First-principles data

MnNi2Al3 [P4/mmm] by r2SCAN+SOC => density of states within about 0.2 eV of the Fermi energy 0.465 states/eV per atom, maximum site-projected spin moment 2.732 Bohr magnetons, maximum absolute m_orb over all atomic sites 0.014 Bohr magnetons